Formula, Space group, Method, Result
Ca2FeSbO6, P21/c, r2SCAN+U, "pressure coefficient of the band gap dE_g/dP 5.0 meV/GPa; theoretical slope of Eg versus the natural logarithm of volume -0.85 eV; theoretical direct band gap deformation potential ∂Eg,dir/∂ln V -0.85 eV; relative change in magnetic moment per unit volumetric strain, (dM/M)/(dV/V) 0.01; bulk modulus of elasticity 170 GPa"
Na2TbWO4(PO4), Ibca, r²SCAN, electron effective mass along [100] 1.7 m₀; me* along b 4.2 m₀; effective electron mass in the c direction 14 m₀
K3BrCl2, P-3m1, r2SCAN+rVV10, atomic volume 31.8 Å^3/atom
Mo3Se4, R-3, r²SCAN, intraband plasma frequency 0.98 eV; RMS Fermi velocity 1.44 ×10⁵ m/s; figure of merit ρ0λ 83.5 ×10⁻¹⁶ Ω m²; minimum unscreened plasma frequency 0.70 eV; Drude plasma energy (maximum over directions) 1.09 eV; product of bulk resistivity and mean free path (ρ0λ) along the optimal axis 70.5 ×10⁻¹⁶ Ω m²
ScSi2, I41/amd, r²SCAN, imaginary part of the interband dielectric function at 3 eV 15; imaginary part of the interband dielectric function at 5 eV 12
CsAgV2Cl8, P-3, r2SCAN+U+rVV10, formation energy -1.43 eV per atom
Ca5Ga2Si, I4/mcm, r²SCAN, formation energy -0.45 eV per atom
CaNiAl4, Cmcm, r²SCAN, theoretical electronic band gap 0.00 eV
Tl3Mn2Se4, C2/c, r2SCAN+rVV10, mean atoms-in-molecules (AIM) basin volume for Tl 30.7 Å^3; mean atoms-in-molecules (AIM) basin volume for Mn 14.0 Å^3; mean atoms-in-molecules (AIM) basin volume for Se 32.7 Å^3
Ga4Sn, I4/mmm, r²SCAN, unscreened free-electron (Drude) plasma energy 7.86 eV; minimum unscreened plasma energy over polarizations 6.47 eV; energy of the lowest plasmon mode 13.66 eV; plasmonic figure of merit −ε′/ε″ at 633 nm 1.2; solar absorptance of an opaque sample 16 %; light transmittance τv of a 10 nm layer 9 %
ScTaNbO6, P42nm, r²SCAN, "pressure coefficient of the band gap dE_g/dP -4.1 meV/GPa; theoretical slope of Eg versus the natural logarithm of volume 0.91 eV; theoretical direct band gap deformation potential ∂Eg,dir/∂ln V 0.50 eV; relative change in magnetic moment per unit volumetric strain, (dM/M)/(dV/V) 0.34; bulk modulus of elasticity 223 GPa"
Ti3Ta2Mn3, Immm, r²SCAN, net magnetic moment μ 0.42 μ_B/atom
SrAu3Zn2, P6/mmm, r²SCAN, absolute value of the nuclear quadrupole coupling constant of zinc 10.9 MHz; highest-frequency Zn NQR line 3.27 MHz
CaSeO4, P21/c, r2SCAN shifted to the HSE06 gap, refractive index at 589 nm in a direction 57° from the a axis 1.68; n(589 nm) at 26° from c 1.73; RI at 589 nm (along b) 1.73
ZrAgAu, P21/m, r²SCAN, elastic modulus c11 235 GPa; elastic modulus c12 82.7 GPa; elastic modulus c13 111 GPa; elastic modulus c22 220 GPa; elastic modulus c23 81.9 GPa; elastic modulus c33 221 GPa
CaSbO2Cl, Cmcm, r²SCAN, theoretical direct band gap with SOC 3.87 eV